Sn8CuAu [No. 21], (010)-oriented surface, slab thickness = 11.6 Å by r2SCAN → D(E) averaged from about 0.2 eV below to about 0.2 eV above EF 0.454 states/eV per atom
face-centered cubic Ru, (001)-oriented surface, slab thickness = 7.5 Å by PBE+SOC → D(E) averaged from about 0.2 eV below to about 0.2 eV above EF 1.372 states/eV per atom
Ru2PAs [Pmc21], (010) surface, 19.5 Å film by PBEsol → D(E) averaged from about 0.2 eV below to about 0.2 eV above EF 0.541 states/eV per atom
In3NPAs [No. 156] by PBE → D(E) averaged from about 0.2 eV below to about 0.2 eV above EF 0.117 states/eV per atom
CdI2-type FeBr2 [P-3m1], sheet, 1 layer by LDA → D(E) averaged from about 0.2 eV below to about 0.2 eV above EF 1.256 states/eV per atom, spin polarisation in the vicinity of the Fermi level -100 %, maximum spin magnetic moment on a single atom 3.329 μB
L12 Zn3Ti, (111)-oriented surface, slab thickness = 6.7 Å by LDA → D(E) averaged from about 0.2 eV below to about 0.2 eV above EF 0.918 states/eV per atom
FeB-type TiSi [Pnma] by RPBE → D(E) averaged from about 0.2 eV below to about 0.2 eV above EF 0.287 states/eV per atom
BaMg2N2, (110) film, about 11 Å thick (on the ordered crystal's own axes) by r2SCAN → D(E) averaged from about 0.2 eV below to about 0.2 eV above EF 0.061 states/eV per atom